Calculations on a (111)-oriented B1 PbS surface (half a layer of Pb termination above S) with r2SCAN+rVV10 yield a mean tensile surface stress (τ11 + τ22)/2 of 0.2 N/m.
Calculations on the In_Si–Se_Si center in Si with r²SCAN (remark: at or just beyond a band edge in HSE06) yield a (0/-) CTL above the VBM of 0.90 eV.
Calculations on a (100)-oriented TiNbC₂ surface [P4/mmm] (half a layer of NbC termination above TiC) with r²SCAN yield a WF of 3.50 eV.
With r²SCAN, we obtain for the (0001) surface of NdAuSn [P63mc] (ending in Nd over Sn) a WF of 3.07 eV.